{"formula": "CdMgTeS", "sg": "No. 8", "xc": "DFT (PBEsol)", "volume [Å³ per atom]": 28.4}
{"formula": "NaAgZnCdIn2S6", "sg": "Pm", "xc": "vdW-DF-C09", "volume [Å³ per atom]": 24.4}
{"formula": "CsNaTlSb", "sg": "R3m", "xc": "r2SCAN meta-GGA", "volume [Å³ per atom]": 39.8}
{"formula": "CaNbRh2", "sg": "P4/mmm", "xc": "rVV10", "volume [Å³ per atom]": 18.7}
{"formula": "Sn4NbTa3Zr2Hf2", "sg": "No. 5", "xc": "DFT (PBEsol)", "volume [Å³ per atom]": 20.5}
{"formula": "Ni3Si4", "sg": "No. 166", "xc": "SevenNet-l3i5 (machine-learned potential)", "volume [Å³ per atom]": 12.9}
{"formula": "Cu2RbFrTe2", "sg": "No. 8", "xc": "PET-MAD-S 1.6 (machine-learned potential)", "volume [Å³ per atom]": 34.8}
{"formula": "BiSb3S2Se4", "sg": "No. 6", "xc": "rVV10", "volume [Å³ per atom]": 27.8}
{"formula": "Bi8S9O3", "sg": "P1", "xc": "MACE-MPA-0 (machine-learned potential)", "volume [Å³ per atom]": 25.6}
{"formula": "Cu10Ag4PtNi", "sg": "No. 6", "xc": "EAM (force field)", "volume [Å³ per atom]": 13.5}
{"formula": "La2AgAu", "sg": "Pmn21", "xc": "r2SCAN meta-GGA", "volume [Å³ per atom]": 28.0}
{"formula": "Bi3Ag4Mg4Sb", "sg": "No. 107", "xc": "r2SCAN meta-GGA", "volume [Å³ per atom]": 23.2}
{"formula": "Pt3Ni5Si4", "sg": "No. 121", "xc": "DFT (PBEsol)", "volume [Å³ per atom]": 13.3}
{"formula": "Ir2PuSi2", "sg": "No. 129", "xc": "MACE-MPA-0 (machine-learned potential)", "remark": "not the ground state", "volume [Å³ per atom]": 17.1}
{"formula": "CdRbKSiS4", "sg": "No. 23", "xc": "DFT (PBEsol)", "volume [Å³ per atom]": 24.5}
{"formula": "Ga2BAs2Sb", "sg": "No. 44", "xc": "SevenNet-0+D3(BJ) (machine-learned potential)", "volume [Å³ per atom]": 20.4}
{"formula": "ReK2RbO4", "sg": "No. 82", "xc": "revPBE0", "volume [Å³ per atom]": 20.8}
{"formula": "Al5Cu4Ni", "sg": "No. 123", "xc": "r2SCAN meta-GGA", "volume [Å³ per atom]": 12.6}
{"formula": "La8CdMg5Ge2", "sg": "No. 139", "xc": "PET-OMAD-S (machine-learned potential)", "volume [Å³ per atom]": 28.4}
{"formula": "ZrHf3Be8", "sg": "No. 69", "xc": "DFT (PBEsol)", "volume [Å³ per atom]": 13.0}
{"formula": "WMoHf2O10", "sg": "No. 6", "xc": "DFT-LDA", "volume [Å³ per atom]": 12.4}
{"formula": "ZnGeO3", "sg": "No. 72", "xc": "MACE-MPA-0 (machine-learned potential)", "remark": "doubtful: it relaxed to a cell whose proportions differ from the given one's by over 8%", "volume [Å³ per atom]": 14.6}
{"formula": "Al8P5Bi2As", "sg": "No. 6", "xc": "r2SCAN meta-GGA", "volume [Å³ per atom]": 23.2}
{"formula": "Ga2GeS", "sg": "No. 122", "xc": "SevenNet-0 (machine-learned potential)", "volume [Å³ per atom]": 22.9}
{"formula": "InGaSe2", "sg": "Pmma", "xc": "PET-MAD-S 1.6+D3(BJ) (machine-learned potential)", "volume [Å³ per atom]": 27.1}
{"formula": "RhSc4Mg3", "sg": "No. 123", "xc": "r2SCAN meta-GGA", "volume [Å³ per atom]": 21.7}
{"formula": "Pb8SeS5Te2", "sg": "No. 42", "xc": "HSE06 hybrid DFT", "volume [Å³ per atom]": 29.4}
{"formula": "Sn2CdAs2", "sg": "No. 166", "xc": "DFT (PBEsol)", "volume [Å³ per atom]": 23.8}
{"formula": "HfBi2Cu2O4Se2", "sg": "No. 139", "xc": "r2SCAN meta-GGA", "volume [Å³ per atom]": 15.3}
{"formula": "Ta5TiGe3", "sg": "No. 146", "xc": "r2SCAN meta-GGA", "volume [Å³ per atom]": 17.9}
{"formula": "Lu2O2Se", "sg": "No. 194", "xc": "DFT (PBEsol)", "volume [Å³ per atom]": 15.9}
{"formula": "ZrGeSeTe3", "sg": "No. 36", "xc": "PET-MAD-S 1.6+D3(BJ) (machine-learned potential)", "volume [Å³ per atom]": 29.0}